First-principles data

Formula; System; Method; Remark; Calculated pre-recoil slab bandgap [eV]
rearranged form of amorphous Al2O3 with F; recoil ejection of Al from the surface, kick along the outward normal to the Al atom, which has 3 Al-O and 1 Al-F bonds to the surface and lies 2.74 Å below the highest atom, 1.11 nm² cell at 0 K; DFT-r2SCAN; "a learned potential made the glass; on a coarse k-mesh that may miss the band edges"; 4.74